Within the study of a defect (r²SCAN, against HSE06's band edges), a nitrogen-for-oxygen substitution in orthorhombic dibarium silicate (space group Pnma) is found to have a defect's formation energy in mid-gap, under the growth that favours it of 1.28 eV. Hydrogen in an interstitial position in BeSi3As2 (space group I-4m2) was studied in the study of a defect (r²SCAN, against HSE06's band edges), where its defect's formation energy in mid-gap, under the growth that favours it equals 1.88 eV. A nitrogen-for-oxygen substitution in calcium ferrite-type CaAl2O4 was studied in the study of a defect (r²SCAN, against HSE06's band edges), where its defect's formation energy in mid-gap, under the growth that favours it equals 1.35 eV. Hydrogen in an interstitial position in lithium cadmium tin telluride Li2Cd13Sn2Te16 (space group P-42m) was studied in the study of a defect (r²SCAN+rVV10, against HSE06's band edges), where its defect's formation energy in mid-gap, under the growth that favours it equals 0.85 eV. A phosphorus-for-silicon substitution in GeSi15 (space group P1) was studied in the study of a defect (r²SCAN, against HSE06's band edges), where its defect's formation energy in mid-gap, under the growth that favours it equals 0.27 eV. A boron-for-carbon substitution in T2-MgAl2C2 (space group P-3m1) was studied in the study of a defect (r²SCAN+rVV10, against HSE06's band edges), where its defect's formation energy in mid-gap, under the growth that favours it equals 1.09 eV. Interstitial Cu in YScAl2O6 (space group Pmn21) was studied in the study of a defect (r²SCAN, against HSE06's band edges), where its defect's formation energy in mid-gap, under the growth that favours it equals 5.42 eV and its mid-gap cost of interstitial Cu from its element equals 5.42 eV. Within the study of a defect (r²SCAN+rVV10, against HSE06's band edges), hydrogen in an interstitial position in lead tin telluride Pb3SnTe4 (space group P4/mmm) is found to have a defect's formation energy in mid-gap, under the growth that favours it of 1.76 eV. A beryllium-for-aluminum substitution in AlSiCN (space group P3m1) was studied in the study of a defect (r²SCAN+rVV10, against HSE06's band edges, with one trapped carrier's self-interaction removed), where its defect's formation energy in mid-gap, under the growth that favours it equals 0.59 eV. A phosphorus-for-sulfur substitution in Rb3Nd3SeS5 (space group P63) was studied in the study of a defect (r²SCAN, against HSE06's band edges), where its defect's formation energy in mid-gap, under the growth that favours it equals 1.33 eV. Within the study of a defect (r²SCAN+rVV10, against HSE06's band edges, with one trapped carrier's self-interaction removed), Zn on In's site in CdIn2O2Br4 (space group P21/c) is found to have a defect's formation energy in mid-gap, under the growth that favours it of 1.74 eV. Within the study of a defect (r²SCAN+rVV10, against HSE06's band edges), a phosphorus-for-sulfur substitution in zinc gallium sulfide Zn2Ga2S5 (space group C2) is found to have a defect's formation energy in mid-gap, under the growth that favours it of 1.09 eV.